DFT results

DFT (r2SCAN) predicts that Pt substituting for Mo in γ-MoC in P-6m2 (1 in 18) has an energy of substitution of 3.06 eV.
hybrid DFT (HSE06) gives HfTiCu in No. 123 a density of states N(E) averaged over approximately E$_{F}$ ± 0.2 eV of 0.384 states/eV per atom.
DFT (r2SCAN) predicts that a neutral N monovacancy (V_N) (next to 3 Al, 2 Ga and 1 In) in ordered In0.25Ga0.25Al0.5N in C2/m, No. 12 (32-atom cell, chemical potentials of the pure elements) has a formation energy of 3.80 eV.
r2SCAN+D3(BJ) gives a nanosheet of ordered As$_{2}$S$_{1.5}$Te$_{1.5}$ in No. 8 (1-layer slab) (remark: doubtful) an E$_{vac}$ − E$_{CBM}$ of 5.08 eV.
hybrid DFT (HSE06) gives Mg$_{3}$Pd$_{5}$AuZn$_{3}$ in No. 44 (remark: doubtful: the cell and its end members may not have kept one structure) an E$_{mix}$ (ref. MgPd$_{2}$Zn and MgAu$_{2}$Zn, both I4/mmm) of 6.157 meV per atom.
SOGGA predicts that a neutral Sc vacancy (site 1 of 2) in La$_{3}$ScO$_{6}$ in No. 148 (calculated in a cell of 40 atoms) has a computed largest gap near E$_{F}$ of 3.973 eV and a computed HOMO-LUMO energy gap ΔE$_{HL}$ of 0.000 eV.
hybrid DFT (HSE06) gives CaIr$_{2}$Al$_{9}$ in No. 191 (remark: doubtful: it includes the strain energy of another functional's geometry) a formation energy of -0.62 eV atom⁻¹.
GAM gives a neutral Ba vacancy in Ba$_{2}$ZrFeO$_{6}$ in No. 139 (calculated in a cell of 30 atoms) a density of states N(E) averaged over approximately E$_{F}$ ± 0.4 eV of 0.278 states/eV per atom, a spin polarisation in the vicinity of the Fermi level of 26.36 %, a cell spin magnetic moment of 10.02 Bohr magnetons and a highest spin magnetic moment among all atomic sites of 3.049 Bohr magnetons.
DFT (PBEsol) predicts that a neutral Sc vacancy in Sr$_{2}$ScPt$_{4}$Zn$_{3}$ in No. 115 (40-atom supercell, elemental reference states) has a formation energy of 2.63 eV.
SCAN+rVV10 gives the (100) surface of CrAsTe in No. 29 (6.3-Å-thick slab) a highest spin magnetic moment among all atomic sites of 3.386 Bohr magnetons.
DFT (r2SCAN) gives BaAu$_{2}$Bi$_{4}$ in No. 136 a lattice constant a of 9.521 angstrom and a c-axis lattice parameter of 4.639 angstrom.
SG4 predicts that the (100) surface of Cu2CdGeS4 in I-42m (8.2 Å film) (remark: doubtful: it includes the strain energy of another functional's geometry) has a surface energy σ of 0.79 J/m².
SevenNet-l3i5+D3(BJ) (machine-learned potential) predicts that substitutional P on the S site in WMoSSe$_{3}$ in No. 25 (on 1 of 8 sublattice sites) has an energy of substitution of 0.91 eV.
DFT (r2SCAN) gives substitutional P on the S site (2-fold site) in SrB$_{2}$S$_{4}$ in No. 148 (on 1 of 24 sublattice sites) (remark: doubtful: it includes the strain energy of another functional's geometry) an energy of substitution of 2.48 eV.
DFT (LDA) gives substitutional Pb on the In site (site 2 of 2) in ordered Sc$_{4.5}$In$_{1.5}$N in No. 164 (on 1 of 6 sublattice sites) a density of states N(E) averaged over approximately E$_{F}$ ± 0.4 eV of 0.836 states/eV per atom.
r2SCAN+SOC gives a neutral He interstitial defect in LaZr$_{8}$ in No. 139 (calculated in a cell of 27 atoms) a density of states N(E) averaged over approximately E$_{F}$ ± 0.4 eV of 1.223 states/eV per atom.
DFT (PBEsol) gives the (010) surface of Bi$_{3}$PS$_{3}$ in No. 11 (8.1-Å-thick slab) an average nearest-neighbor distance of 2.606 angstrom, a separation of the film's two opposite outermost atomic planes of 6.326 angstrom and a minimum nearest-neighbour distance of 2.541 angstrom.
hybrid DFT (HSE06) predicts that BaIn$_{4}$Sb$_{2}$ in No. 12 has a density of states N(E) averaged over approximately E$_{F}$ ± 0.4 eV of 0.253 states/eV per atom.
r2SCAN+SOC predicts that Sb substituting for Mo in MoAl5 in P6322 (1 in 8) has a density of states N(E) averaged over approximately E$_{F}$ ± 0.4 eV of 0.308 states/eV per atom.
DFT (PBEsol) gives V$_{2}$CGe in No. 160 a θ$_{D}$ from the mean sound velocity of 610.5 K.
DFT (PBEsol) predicts that Zr3As2 in Pnma has a formation energy of -1.13 eV atom⁻¹.
DFT (PBEsol) predicts that the (110) surface of CuSbS2 in C2/c (4.9 Å film) (remark: doubtful: the cells may differ in a second way, such as a distortion that only some of them made, so their differences needn't come from the stated change) has a surface energy σ of 0.11 J/m².
DFT (PBEsol) gives the (100) surface of SrScAs in No. 139 (8.7-Å-thick slab) a surface energy σ of 0.88 J/m².
DFT (r2SCAN) gives a neutral Bi vacancy (next to 2 Se and 4 Te) in a sheet of Bi$_{4}$Sb$_{2}$SeTe$_{8}$ (calculated in a cell of 30 atoms) (remark: doubtful: the cell, or its vacuum, may be too small for this result) a vacuum work function of 5.42 eV.